Simulation summary

compound, symmetry, system, theory, transition level above valence band (0/-1) [eV], transition level below conduction band (0/-1) [eV]
beta-trisilicon tetranitride, P63/m, "chromium at the silicon position, total spin moment of 2 μB in the 0 charge state and 3 μB in the -1 charge state", HSE06, 2.55, 3.22